DFT results

pristine (0001) facet of Co, ordered monolayer of the thiol C6H5F9S (R-SH → RS* + ½ H2, R = 1H,1H,2H,2H-perfluorohexyl), 2.72 molecules per nm², 1 per cell
functional: rev-vdW-DF2
remark: this kind of calculation missed its lab check; such tilts were far too large
polar angle of the tail axis measured from the substrate normal: 52 °

bare Ag(111), ordered monolayer of the carboxylic acid C8H8O2 (R-COOH → RCOO* + ½ H2, R = benzyl), 3.47 molecules per nm², 1 per cell
functional: rev-vdW-DF2
remark: this kind of calculation missed its lab check; such tilts were far too large
polar angle of the tail axis measured from the substrate normal: 68 °

bare tetragonal SrTiO3(001), SrO-ended, ordered monolayer of the carboxylic acid C13H26O2 (R-COOH → RCOO* + H*, R = dodecyl, H* on a surface anion), 3.3 molecules per nm², 1 per cell
functional: rev-vdW-DF2
remark: this kind of calculation missed its lab check; such tilts were far too large
polar angle of the tail axis measured from the substrate normal: 54 °

clean (110) facet of RuAl, ordered monolayer of the thiol C6H5F9S (R-SH → RS* + ½ H2, R = 1H,1H,2H,2H-perfluorohexyl), 2.66 molecules per nm², 1 per cell
functional: rev-vdW-DF2
remark: this kind of calculation missed its lab check; r2SCAN+rVV10's magnetism here may be an artefact; such tilts were far too large
polar angle of the tail axis measured from the substrate normal: 54 °

pristine (111) facet of Cu, ordered monolayer of the phosphonic acid C10H6F17O3P (R-PO(OH)2 → RPO3H* + ½ H2, R = 1H,1H,2H,2H-perfluorodecyl), 2.6 molecules per nm², 1 per cell
functional: rev-vdW-DF2
remark: this kind of calculation missed its lab check; such tilts were far too large
polar angle of the tail axis measured from the substrate normal: 40 °